Simulation summary

I-42d CdGeAs2(100) on Fm-3m Rb2PbCl6(111) was studied in r²SCAN+rVV10 with HSE06 band edges, where its valence offset (film less substrate) equals 1.92 eV and its conduction offset (film less substrate) equals 0.0979 eV.
the Al$_{4}$C$_{3}$(0001)/Ge(111) interface, fit 2 was studied in r²SCAN+rVV10 with HSE06 band edges, where its valence offset (film less substrate) equals -1.66 eV and its conduction offset (film less substrate) equals -0.189 eV.
Within r²SCAN+rVV10 with HSE06 band edges, the Th$_{2}$N$_{2}$Te(101)/tetragonal ZrO$_{2}$(101) interface is found to have a valence offset (film less substrate) of 3.19 eV and a conduction offset (film less substrate) of -0.456 eV.
Within r²SCAN+rVV10 with HSE06 band edges, the HfSe$_{2}$(0001)/TeO$_{2}$(101) interface, fit 2 is found to have a valence offset (film less substrate) of 1.08 eV and a conduction offset (film less substrate) of -2.05 eV.
the Cu$_{2}$ZnSiTe$_{4}$(001)/InAs(100) interface was studied in r²SCAN+rVV10 with HSE06 band edges, where its valence offset (film less substrate) equals -0.468 eV and its conduction offset (film less substrate) equals 0.119 eV.
the hexagonal CuAlO$_{2}$(10-10)/InP(100) interface was studied in r²SCAN+rVV10 with HSE06 band edges, where its valence offset (film less substrate) equals -0.770 eV and its conduction offset (film less substrate) equals 1.35 eV.
Within r²SCAN+rVV10 with HSE06 band edges, the Rb$_{2}$PtS$_{2}$(001)/CsHgF$_{3}$(100) interface is found to have a valence offset (film less substrate) of 2.08 eV and a conduction offset (film less substrate) of 2.16 eV.
Within r²SCAN+rVV10 with HSE06 band edges, the AgCl(110)/SnO$_{2}$(110) interface is found to have a valence offset (film less substrate) of 2.13 eV and a conduction offset (film less substrate) of 1.64 eV.
Within r²SCAN+rVV10 with HSE06 band edges, the BAs(110)/trigonal SiO$_{2}$(10-10) interface, fit 3 is found to have a valence offset (film less substrate) of 4.28 eV and a conduction offset (film less substrate) of -1.83 eV.
Within r²SCAN+rVV10 with HSE06 band edges, the Sb$_{2}$S$_{3}$(100)/CdTe(110) interface is found to have a valence offset (film less substrate) of -0.475 eV and a conduction offset (film less substrate) of 0.0188 eV.
the GeSe(001)/SiC$_{2}$N$_{4}$(110) interface was studied in r²SCAN+rVV10 with HSE06 band edges, where its valence offset (film less substrate) equals 2.37 eV and its conduction offset (film less substrate) equals -1.86 eV.
the TlBiS$_{2}$(10-14)/GaAs(110) interface, fit 3 was studied in r²SCAN+rVV10 with HSE06 band edges, where its valence offset (film less substrate) equals -0.0435 eV and its conduction offset (film less substrate) equals -0.953 eV.